Computed values

| Formula | Symmetry | System | Theory | Remark | Result |
|---|---|---|---|---|---|
| Si(100)-(2×1), with one H on each dimer atom | - | band of the rock of CH3 bonded to C (mixed with the C-C stretch of CH2 bonded to C and Si; C-C stretch of CH3 bonded to C; the higher in wavenumber of 2 such; one mode per cell) at the reacting site after the step Si-H* + Si(nPr)(OMe)3 → Si-Si(nPr)(OMe)2* + MeOH, 1.2 nm² cell | rev-vdW-DF2 | the product may have lower forms | harmonic wavenumber 885 cm-1 |
| pristine Ru(0001) | - | reaction HfCp(NMe2)3 → Hf(C5H5)(NMe2)2* + NMe2* (HfCp(NMe2)3 = (cyclopentadienyl)tris(dimethylamido)hafnium) at a full inhibitor layer of butanal (bound by butanal → C4H7O* + ½ H2; 3.8 per nm²), less one molecule per cell,, slab cell with a surface area of 1.57 nm² | rev-vdW-DF2//r2SCAN+rVV10 | not checked against measurements; from a constrained structure, not a true saddle; the inhibitors move aside, over an unknown barrier; the top may be a constrained point on the way into the layer | saddle-point energy relative to the isolated reactants 0.54 eV; ΔE$_{TS}$ = E$_{TS}$(with inhibitor) − E$_{TS}$(without inhibitor), best site on each surface 2.31 eV |
| β-Si$_3$N$_4$(0001) substrate with reactive-site densities of 6.0 NH$_2$/nm² and 6.0 NH/nm² | - | reaction N-Ta(NtBu)(NEt2)2* + NH3 → N-Ta(NtBu)(NH2)(NEt2)* + HNEt2 (co-reactant's ligand exchange; following N-H* + Ta(NtBu)(NEt2)3 → N-Ta(NtBu)(NEt2)2* + HNEt2; the grafted Ta is bonded to one NH of the surface), lateral cell area of 1.50 nm² | ωB97M-V//r2SCAN+rVV10 | r2SCAN+rVV10 missed its lab check on barriers | activation energy from the adsorbed state 1.12 eV; energy of the transition state above the separated reactants 0.58 eV; reverse activation energy from the adsorbed products 0.52 eV; effective energy barrier including the desorption step (largest climb from any state to any later state) 1.12 eV |
| AlFI adsorbed on Al/Co-terminated CoAl(110) | - | - | r2SCAN+rVV10//rev-vdW-DF2 | the same calculation in rev-vdW-DF2 missed its lab check; a bond is so stretched that an adsorbate may be little more than its pieces; some starts fell apart, so it may be short-lived; the slab's lower magnetic state isn't used | formation energy relative to Al(s), HF(g), HI(g) and H$_2$(g) -5.16 eV |
| amorphous InGaZnO$_4$ cooled from the melt at 270 K/ps | - | Zn atom (neighbours O at 1.88, 1.96, 2.00 and 2.00 Å; nearest metal In at 3.07 Å; 2.68 Å from the defect) at interstitial H (charge 0; as H on metal; nearest metals Zn at 1.8 Å, Ga at 2.0 Å, Zn at 2.7 Å, In at 3.1 Å and Ga at 3.1 Å) | HSE06 on r2SCAN geometries | a learned potential made the glass; the structure isn't a minimum in HSE06; the isotropic part lacks core polarization; this form is never the stable one in HSE06 | Fermi contact term a$_{iso}$ for ⁶⁷Zn -7.3 MHz; smallest-magnitude principal value of the ⁶⁷Zn hyperfine tensor -7.2 MHz; ⁶⁷Zn hyperfine tensor eigenvalue of second-largest magnitude -7.2 MHz; principal ⁶⁷Zn hyperfine coupling constant of largest magnitude -7.5 MHz |
| free-standing HfO$_2$ slab (parent phase: tetragonal P42/nmc, orientation: (001), cation layers: 6) | - | reference cell for hkl: 3.6 × 3.6 × 5.2 Å, adsorbate loading per face: 2 NH$_3$ per 25 Å² | r2SCAN+rVV10 | not checked against measurements; it may have no barrier to the lower form; only metastable | average bond length in cation layer 1 from the surface (averaged over both surfaces) 2.101 Å; average bond length in cation layer 2 from the surface (averaged over both surfaces) 2.120 Å; average bond length in cation layer 3 from the surface (averaged over both surfaces) 2.131 Å |
| Hf(cyclo[CCHCHCHCH]) adsorbed on Si-terminated HfSi(210) (axes b < c < a) | - | - | r2SCAN+rVV10//rev-vdW-DF2 | the same calculation in rev-vdW-DF2 missed its lab check | formation energy (reference species: Hf(s), CH$_4$(g), H$_2$(g)) 5.64 eV |
| methylated amorphous SiO$_2$ with 2.8 Si-CH$_3$/nm² and 1.4 OH/nm² (model of SiOCH) | - | reaction [C2H3O2]* + HfCl4 → Cl* + [C2H3O2]HfCl3 at a full inhibitor layer of acetic acid (bound by AcOH + OH* → C2H3O2* + H2O; 0.7 per nm²), slab cell with a surface area of 1.45 nm² | r2SCAN+rVV10 | one patch of a glass that a learned potential made; the slab may have a lower form | d$_{TS}$(Hf–O), reacting atoms 1.99 Å; d$_{TS}$(Cl–Si), reacting atoms 2.18 Å; d$_{TS}$(Hf–Cl), reacting atoms 2.78 Å; d$_{TS}$(O–Si), reacting atoms 3.53 Å |
| nickel disilicide (NiSi$_2$) | No. 225 | freestanding (111) thin film (t = 0.62 nm), 6 atomic layers thick, terminated on each side by Si 0.78 Å above the next Ni plane before relaxation, ordered top-side O adsorption at 8×10¹⁴ atoms/cm², [1$\bar{2}$1] transport at 300 K | PBEsol on rescaled r2SCAN geometries | not checked against measurements; for the clean film: a slightly lower magnetic state may exist | G$_{bal}$/G$_{bal}$,clean along the same crystal direction 0.614 |
| Al$_2$PtLi | No. 225 | relaxed using the r2SCAN functional | DFT-PBEsol | - | average carrier speed at the Fermi level 10.7 ×10⁵ m/s |
| ScF$_3$(100) surface at a six-coordinate site | - | reaction Sc* + 3 F* → Sc vacancy + ScF3(g) at a top Sc atom (originally bonded to 6 F), A = 1.62 nm² per surface cell | HSE06-D3(BJ)//r2SCAN+rVV10 | not checked against measurements; includes a rearrangement of the surface; the vacancy's form may be peculiar to r2SCAN+rVV10 | energy cost of releasing the etch product from the surface into the gas phase 5.08 eV |
| the reaction MoH2Cp2* → MoH2(Cp)* + (Cp)* on Mo(110) precovered with 4.6 H per nm² | - | 1.75 nm² cell | optB88-vdW//rev-vdW-DF2 | the same calculation in rev-vdW-DF2 missed its lab check on clean surfaces' barriers; the clean surface was searched harder than the layer; the clean surface's value is doubtful | transition-state energy relative to that on the clean surface, both referenced to the gas phase 0.08 eV |
| third transition state in the aqueous cleavage of the B-N bond of B(NH2)(OH)-NHB(NH2)2 (a cluster model of boron nitride) by F⁻ | - | 3 further explicit waters, etchant at 1 mol/L, associative path; at this point: B-N breaks | ωB97M-V/SMD//B3LYP-D4 | - | Wiberg bond index of the B–N bond to the leaving group 0.23; charge of the central B in Knizia's intrinsic atomic orbital scheme 0.92 e; IAO charge on the leaving N -0.81 e |
| Si$_2$Cl$_6$ adsorbate on a fluorinated wurtzite-type ZnO(10$\bar{1}$0) slab, 11.9 F atoms/nm² | - | molecular adsorption, coverage 0.75 nm⁻² | r2SCAN+rVV10 | not checked against measurements; the surface is metastable, as it has a lower form; at best metastable, as a reacted form is lower in r2SCAN+rVV10 | binding energy to the surface (negative if bound) -0.73 eV |
| Rh(C$_2$H$_5$)F$_5$* + H* → RhF$_5$* + C$_2$H$_6$* step on the (111) surface of Rh | - | - | harmonic transition-state theory on optB88-vdW//rev-vdW-DF2 | the same calculation in rev-vdW-DF2 missed its lab check on barriers; only an estimate, as no saddle converged | log10 of the forward reaction rate per site in s⁻¹ at unit coverages and 200 °C -1.9; log10 of the forward reaction rate per site in s⁻¹ at unit coverages and 300 °C 0.8; log10 of the forward reaction rate per site in s⁻¹ at unit coverages and 400 °C 2.7; log10 of the reverse rate constant in s⁻¹ at 300 °C, per site at unit coverages -3.3 |
| bare TiN(100) | - | surface Ti atom (bonded to 5 N, and to N of the adsorbate; level with the adsorbate-free surface's top heavy atom; one of 3 alike) beside reacted Sn(NMe2)4 (split into C6H18N3Sn (on Ti) and C2H6N (on Ti)), coverage 0.86 per nm² | PBEsol ΔSCF on r2SCAN+rVV10 geometries | its lab check passed, but had no case like this; its calibration, in a metal, may not carry over; other products may be lower | Ti 2p3/2 core-level binding energy relative to E$_F$ (calibrated against one experimental peak) 455.02 eV |
| bare Cu(111) surface | - | Al atom (bonded to 2 C, and to 3 Cu of the surface) of intact adsorbed AlHMe2, areal coverage of 1.14 per square nanometer | r2SCAN ΔSCF on r2SCAN+rVV10 geometries | not checked against measurements | core-level Al 2p3/2 binding-energy shift (relative to Al bonded to H and 2 C in gaseous AlHMe2, after adding the adsorbate-free surface's work function) -2.72 eV; initial-state part of the Al 2p3/2 shift (relative to Al bonded to H and 2 C in gaseous AlHMe2, after adding the adsorbate-free surface's work function) 0.49 eV; final-state (screening) part of the Al 2p3/2 shift (relative to Al bonded to H and 2 C in gaseous AlHMe2, after adding the adsorbate-free surface's work function) -3.21 eV |
| lone cesium adatom on suspended monolayer 1H-MoS$_2$ with one oxygen dopant replacing an S atom of the upper face | - | - | r2SCAN+rVV10 | this method missed its lab check | adsorption energy at the most stable site, relative to the isolated atom (positive = bound) 2.70 eV; penetration transition-state energy vs. free atom 10.85 eV; energy of the Cs atom at its global minimum site, bulk Cs as reference -1.92 eV; transition-state energy for passing through the sheet, relative to bulk Cs 11.63 eV; most favorable site energy, adatom on the perfect sheet as reference -0.52 eV; transition-state energy for passing through the sheet, relative to an adatom on the pristine sheet 13.03 eV |
| WSi2 | I4/mmm | C11b structure, under a constant hydrostatic pressure of 4 GPa, in tension along [100], other stresses relaxed, stress and strain counted from the hydrostatic state | DFT-r2SCAN | past the first instability in r2SCAN | shortest Si–Si bond length at peak stress among bonds present in the unstrained crystal 2.5 Å; longest Si–Si bond length at peak stress (bonds as defined in the unstrained crystal) 2.73 Å; min. W-Si distance at max. stress (neighbors defined at zero strain) 2.57 Å; longest W-Si distance at maximum stress among pairs that are neighbours in the undeformed lattice 2.70 Å |
| w-CoO(0001) with a bridging OH density of 5.7 × 10¹⁴ cm⁻² (Co native oxide model) | - | reaction Ru(tmm)(CO)3 → Ru(tmm)(CO)2* + CO (Ru(tmm)(CO)3 = tricarbonyl(trimethylenemethane)ruthenium) at a full inhibitor layer of acetic acid (bound by AcOH + OH* → C2H3O2* + H2O; 5.7 per nm²), less one molecule per cell,, slab cell with a surface area of 1.40 nm² | rev-vdW-DF2//r2SCAN+rVV10 | not checked against measurements; this method nearly closes the oxide's gap | saddle-point energy relative to the isolated reactants 1.67 eV; activation barrier from the adsorbed state 2.24 eV; ΔE$_{TS}$ = E$_{TS}$(with inhibitor) − E$_{TS}$(without inhibitor), best site on each surface 0.76 eV; ΔE, separated reactants → adsorbed products 1.43 eV; overall reaction energy, separated reactants to separated products 1.44 eV |
| OSG (SiCOH) with two methyl groups per three Si atoms (modeled as Si$_{27}$C$_{18}$O$_{45}$H$_{54}$) | - | one H2O molecule, at the saddle point for passage through one cell's bottleneck, whose centre lies 2.37 Å from the closest atom of the undistorted glass network, closest approach 2.08 Å between H and H | r2SCAN+rVV10 | the glass is a bond-switching model; a lower path may be missing | molecular Bader charge -0.01 e; longest molecular bond length 0.966 Å; maximum displacement d$_{max}$ of any glass atom 0.30 Å; strain energy stored in the glass 0.03 eV |
| polar orthorhombic (Pca21) HfO2 with Ba on 3.12% of the cation sites and compensating vacancies on 1.56% of the O sites | - | (001) film at -1% biaxial strain, one quasi-random Hf31BaO63 cell, uniform polarization reversal with oxygen crossing the cation planes, through Pbcm | DFT-r2SCAN | the same calculation in r2SCAN+rVV10 missed its lab check; real films switch at far lower fields | intrinsic coercive field for forward switching, from the steepest slope of the energy path 21.9 MV/cm; intrinsic coercive field from max. dE/dP along the path, backward switching 20.0 MV/cm |
| gaseous Ga(acac)3 | - | acac: acetylacetonato | PBE0-D3(BJ) | - | permanent dipole moment 0.14 D; ε$_{HOMO}$ -6.49 eV; calculated HOMO-LUMO separation 5.33 eV; ZPE 891.7 kJ mol⁻¹; S°_298 712 J/(mol K); harmonic ν̃ of the most intense IR band 1657 cm-1 |
| gas-phase DEA reaction GeHF$_2$Cl + e⁻ → GeF$_2$Cl + H⁻ | - | - | ωB97M-V//ωB97X-D3(BJ) | not checked against measurements | thermodynamic threshold energy at 0 K 2.70 eV |
| beta-gallium(III) oxide | - | mercury on the gallium site, Ga site surrounded by 6 O atoms averaging 2.00 Å away, m$_{tot}$(q = +1) = 2 μB, m$_{tot}$(q = 0) = 1 μB | DFT-r2SCAN | from an extrapolated curve; such barriers missed their lab check, and real ones can be far lower | ΔE$_b$ for electron capture, q = +1 (classical, from potential energy curves along the configuration coordinate) 1.14 eV; non-radiative electron-capture barrier by Marcus theory, starting from charge state +1 1.17 eV |
| InNiLa | No. 189 | relaxed using the r2SCAN functional | LAK + Boltzmann transport with a constant mean free path | the same calculation in r2SCAN missed its lab check; so anisotropic that a polycrystal's value can lie far from the mean | Hall carrier density at 295 K from the absolute value of the average Hall coefficient 2.21 ×10²² cm⁻³; μ$_{Hall}$/ℓ (T = 295 K, MFP ℓ in nm) 1.69 cm²/(V s) |
| HfO$_2$ (polar orthorhombic Pca2₁) doped with Sb on 18.8% of the cation sublattice and charge-balanced by vacancies on 4.69% of O sites | - | no applied stress, random alloy modelled by one Hf$_{26}$Sb$_6$O$_{61}$ SQS, single-domain, axis convention: 1 the longest axis, 3 parallel to P on the fluorite-referenced branch | r2SCAN+rVV10 | not checked against measurements | C$_{11}$ 280 GPa; C$_{22}$ 301 GPa; C$_{33}$ 313 GPa; C$_{23}$ 105 GPa; C$_{13}$ 77 GPa; C$_{12}$ 103 GPa |
| isolated Na⁰–Ar⁰ atom pair | - | best candidate found for the electronic ground state | scalar-relativistic r2SCAN | - | energy spacing of the two most stable electronic configurations identified at an interatomic distance of 0.125 Å 0.68 eV; energy spacing of the two most stable electronic configurations identified at an interatomic distance of 0.2 Å 0.98 eV; energy spacing of the two most stable electronic configurations identified at an interatomic distance of 0.25 Å 0.61 eV; energy spacing of the two most stable electronic configurations identified at an interatomic distance of 0.35 Å 0.38 eV; energy spacing of the two most stable electronic configurations identified at an interatomic distance of 0.45 Å 0.40 eV; energy spacing of the two most stable electronic configurations identified at an interatomic distance of 0.5 Å 0.53 eV |
| gaseous Pt(MeCp)HMe2 | - | - | ωB97M-V//PBE0-D3(BJ) | - | spin multiplicity of the ground state 1 |
| product complex of the gas-phase protolysis CoCp2 + CH3OH → Co(CH3O)Cp + CpH | - | spin multiplicity 2 | ωB97X-D3(BJ) | - | H-C bond distance (bond that forms during the reaction) 1.10 Å; Mayer bond order of the H–C bond formed in the reaction 0.92 |
| wurtzite AlN with Sc on 41.7% of the cation sites, with the dopants filling whole columns along c | - | stress-free, Al28Sc20N48 cell | r2SCAN+rVV10 | - | longitudinal acoustic velocity along c (open circuit) 8.56 km/s |
| Al-doped Σ5 (001) twist grain boundary of fcc Ir | - | substituted for Ir, areal solute concentration 2.71 atoms/nm² | r2SCAN + Landauer transport | this method missed its lab check on pure metals' clean boundaries; may not be converged | additional specific resistance due to the solute 0.135 fΩ m²; specific resistance 0.739 fΩ m²; ⟨R⟩, average electron reflection probability 60.0 %; Landauer conductance per unit area 0.8114 ×10¹⁵ S/m² |